Calculated properties

* CuAgAu6 in P4/mmm: DFT-r2SCAN compression modulus 147 GPa
* Bi2Mo3O10(TeO3)2 in C2/c: DFT-r2SCAN compression modulus 51 GPa
* AuNbS3 in P21/m: r2SCAN+rVV10 compression modulus 51 GPa
* NaSH in P2₁/m, monoclinic: DFT-r2SCAN compression modulus 23 GPa
* Ca4Ag3F12 in Im-3: DFT-r2SCAN compression modulus 70 GPa
* TaMoIr₂ in P4/mmm, tetragonal: DFT-r2SCAN compression modulus 313 GPa
* Ni₅Sn in Cmmm, orthorhombic: DFT-r2SCAN compression modulus 188 GPa
* CuNiMnS4 in Imma: DFT-r2SCAN compression modulus 96 GPa